Calculated properties

Compound; Symmetry; System; Functional; Theoretical band gap [eV]
Au5Ag4Sn; P3m1; -; r2SCAN+SOC; 0.00
Al₃Ga₄P₄As₃; R3m; -; DFT-HSE06; 1.97
SnCd₃S₃Te; Amm2; -; DFT-HSE06; 0.00
C16H4Cl4N4; P-1; +0.5% biaxial strain in the (010) plane; rVV10; 1.54
Tl2PbZn2S4; C2/m; -; DFT-r2SCAN; 1.53
CrNb₂ZrC₄; R3m; -; DFT-PBEsol; 0.00
D022 NbPd3; I4/mmm; -; SCAN; 0.00
ordered Hg₀.₂Zn₀.₈S₀.₆Se₀.₄; Imm2; -; OFR2; 1.03